adsorbate-free Cu(111), surface Cu atom (bonded to 9 Cu, and to Br and Ge of the adsorbate; level with the adsorbate-free surface's top heavy atom; one of 2 alike) beside reacted GeBr4 (split into Br2Ge (on Cu) and 2 × Br (on Cu)), adsorption density 1.14 nm⁻² by PBEsol ΔSCF on r2SCAN+rVV10 geometries (remark: its lab check passed, but had no case like this; other products may be lower) => copper 2p3/2 electron binding energy below the Fermi level after calibration against a single experimental peak 932.83 eV, Cu 2p3/2 CLS relative to the substrate component 0.02 eV